Simulation summary

V2Ti3As3 (P63/mcm) by r²SCAN => electronic DOS at the Fermi energy 0.67 per eV per atom
MgPd4Al3 (P4/mmm) by r²SCAN => electronic DOS at the Fermi energy 0.32 per eV per atom
HfSc2Ba3O9 (P-3m1) by r²SCAN => electronic DOS at the Fermi energy 0.48 per eV per atom
Hf2Te3 (R-3) by r²SCAN+rVV10 => electronic DOS at the Fermi energy 0.37 per eV per atom
Mn3MoW2B4 (Amm2) by r²SCAN => electronic DOS at the Fermi energy 0.30 per eV per atom
PdHf3 (P4/mmm) by r²SCAN => electronic DOS at the Fermi energy 0.87 per eV per atom
Sn4Ag4Sr3 (Immm) by r²SCAN => electronic DOS at the Fermi energy 0.49 per eV per atom
Cu8Sc (I4/mmm) by r²SCAN => electronic DOS at the Fermi energy 0.36 per eV per atom
Co6ZrAs4 (P-6m2) by r²SCAN => electronic DOS at the Fermi energy 0.33 per eV per atom
AlZn2CuIr2Zr3 (Amm2) by r²SCAN => electronic DOS at the Fermi energy 0.57 per eV per atom
Sr8Ru3N8 (C2/m) by r²SCAN => electronic DOS at the Fermi energy 0.50 per eV per atom
Al3Pd4Hf (R-3m) by r²SCAN => electronic DOS at the Fermi energy 0.45 per eV per atom
Au3AgCa4 (Pmm2) by r²SCAN => electronic DOS at the Fermi energy 0.61 per eV per atom
Ga3Au2Y (C2/m) by r²SCAN => electronic DOS at the Fermi energy 0.35 per eV per atom
CuPtFe (P21/m) by r²SCAN => electronic DOS at the Fermi energy 0.49 per eV per atom
Al3CuPd (Cmc21) by r²SCAN => electronic DOS at the Fermi energy 0.15 per eV per atom